With DFT (r2SCAN), we obtain for La2PtAu (space group R3m) a basal-plane ρe-ph at 300 K of 34.80 micro-ohm cm, a phonon-limited electrical resistivity ρc at 300 K of 44.60 micro-ohm cm, an electron-phonon coupling parameter of 0.316 and a mean free path of electrons at 300 K of 6.861 nm.
Calculations on Hf1 W3 (space group P4/mmm) (using the HfNb3 cell parameters) with DFT (r2SCAN) yield a basal-plane ρe-ph at 300 K of 19.12 micro-ohm cm, a phonon-limited electrical resistivity ρc at 300 K of 20.00 micro-ohm cm, an electron-phonon coupling parameter of 0.779 and a mean free path of electrons at 300 K of 4.548 nm.